1. ScS [P63/mmc], W substituting for Sc, 1 in 16: optB88-vdW N(E) within ~0.4 eV of EF 0.500 states/eV per atom